Calculated properties

- Sc4Ir2Si (space group R-3m, #166): r²SCAN reflectance at 450 nm 39 %, reflectance at 550 nm 47 %, reflectance at 633 nm 46 %, reflectance at 650 nm 48 %
- Ba2Pt8As (space group Amm2): r²SCAN reflectance at 450 nm 53 %, reflectance at 550 nm 57 %, reflectance at 633 nm 59 %, reflectance at 650 nm 59 %
- ErNiAl (space group P-62m, #189): r²SCAN reflectance at 450 nm 53 %, reflectance at 550 nm 55 %, reflectance at 633 nm 50 %, reflectance at 650 nm 49 %
- BaIrSb (space group P213): r2SCAN+rVV10 reflectance at 450 nm 49 %, reflectance at 550 nm 54 %, reflectance at 633 nm 44 %, reflectance at 650 nm 43 %
- Ni3Pt3Al2 (space group Pmmm, #47): r²SCAN reflectance at 450 nm 61 %, reflectance at 550 nm 65 %, reflectance at 633 nm 63 %, reflectance at 650 nm 64 %
- MgPd14In (space group P4/mmm, #123): r²SCAN reflectance at 450 nm 61 %, reflectance at 550 nm 66 %, reflectance at 633 nm 69 %, reflectance at 650 nm 69 %
- La5Pd2Au5 (space group C2/m, #12): r²SCAN reflectance at 450 nm 37 %, reflectance at 550 nm 47 %, reflectance at 633 nm 57 %, reflectance at 650 nm 59 %
- NaTlTe2 (space group P-6m2, #187): r2SCAN+rVV10 reflectance at 450 nm 25 %, reflectance at 550 nm 22 %, reflectance at 633 nm 34 %, reflectance at 650 nm 37 %